Simulation summary

Compound  System  Functional  Remark  ¹⁷O isotropic hyperfine coupling constant [MHz]  Oxygen-17 principal hyperfine parameter A of smallest magnitude [MHz]  Intermediate-magnitude principal component of the oxygen-17 hyperfine interaction [MHz]  Largest-magnitude principal value of the ¹⁷O hyperfine tensor [MHz]
amorphous InGaZnO4 of low density (5.53 g/cm³)  O atom (neighbours Ga at 1.83 Å (which has 4 O), Zn at 1.93 Å (4 O), Zn at 1.95 Å (4 O); H at 2.14 Å; 2.14 Å from the defect) at interstitial H (charge 0; as H on metal; nearest metals Zn at 1.8 Å, In at 2.4 Å, Zn at 2.5 Å, In at 2.9 Å and Ga at 3.2 Å)  HSE06 on r2SCAN geometries  a learned potential made the glass; this form is never the stable one in HSE06  -77.0  -44.0  -45.0  -141